| formula | symmetry | method | bulk modulus [GPa] |
|---|---|---|---|
| La6Ge3S14 | P3 | r2SCAN meta-GGA | 64 |
| Y₂ZnNiO₆ | R3̄ | r2SCAN+U | 170 |
| LuIrSi | Pnma | r2SCAN meta-GGA | 168 |
| NiPtO₄ | Cmmm | r2SCAN+U | 181 |
| Ti₃TaCo₂ | P4/mmm | r2SCAN meta-GGA | 159 |
| C₁₈H₂₈N₂O₂ | P1̄ | r2SCAN+rVV10 | 12 |
| ZnGaCr₄Se₈ | F4̄3m | r2SCAN meta-GGA | 69 |
| Ta₅Ru₄Rh | P4/mmm | r2SCAN meta-GGA | 259 |
| CrNiPdPt | I4̄m2 | r2SCAN meta-GGA | 188 |
| La₄As₂N₂Se | C2/m | r2SCAN+rVV10 | 46 |
| C₆H₁₂N₄OS | P1̄ | r2SCAN+rVV10 | 17 |
| K2FeP2O7 | P-421m | r2SCAN+U | 51 |
| ordered BaSe₀.₅S₀.₅ | I4₁/amd | r2SCAN+rVV10 | 44 |
| Mn₂TiTe₆ | C2/m | r2SCAN+rVV10 | 29 |
| BaZnMo₂O₈ | P3̄m1 | r2SCAN meta-GGA | 64 |
| CsK₂Fe₃(P₂O₇)₂Cl | P1̄ | r2SCAN+U | 46 |
| AlV₄Se₈ | F4̄3m | r2SCAN meta-GGA | 68 |
| Ba₂Pt₆AlAs | R3̄m | r2SCAN meta-GGA | 113 |
| Ba2Mg | I4/mmm | r2SCAN meta-GGA | 12 |
| MgAlSi | Pnma | r2SCAN meta-GGA | 74 |
| Ba4Bi3ZnO12 | Im-3m | r2SCAN meta-GGA | 122 |
| YScMg₄Zn₂ | P4̄m2 | r2SCAN meta-GGA | 54 |
| Y₄N₂Te₂S | C2/m | r2SCAN meta-GGA | 68 |
| alpha-Cs2MoO4 | Pnma | r2SCAN meta-GGA | 22 |